First-principles data

Formula, Symmetry, Theory, Magnetic moment per atom [μB/atom]
PbPtF4, I4/mcm, r2SCAN+rVV10, 0.0
intermetallic Mg2Co3Al2, I4/mmm, DFT (r2SCAN), 0.0